* iron diantimonide (#58): r²SCAN work of adhesion to sapphire(0001) by r2SCAN 0.33 J/m²
* C₄Ta₅Ti₃ (#4): r²SCAN work of adhesion to sapphire(0001) by r2SCAN 2.59 J/m², wetting ratio with sapphire(0001) by r2SCAN 0.38
* Ni₃Ta₂Zn (#194), partner: sapphire(0001): r²SCAN work of adhesion to sapphire(0001) by r2SCAN 2.21 J/m², wetting ratio with sapphire(0001) by r2SCAN 0.49
* Al₅HfNi₃Ta₃ (#8): r²SCAN work of adhesion to sapphire(0001) by r2SCAN 2.31 J/m²
* HfTa5Ni6Al6 (Cm), partner: sapphire(0001): r²SCAN work of adhesion to sapphire(0001) by r2SCAN 2.80 J/m²
* AlNiTa (#63), partner: sapphire(0001): r²SCAN work of adhesion to sapphire(0001) by r2SCAN 2.46 J/m²
* TaMoC (Pnma), partner: sapphire(0001): r²SCAN work of adhesion to sapphire(0001) by r2SCAN 1.56 J/m², wetting ratio with sapphire(0001) by r2SCAN 0.23, energy of the interface with sapphire(0001) by r2SCAN 3.73 J/m²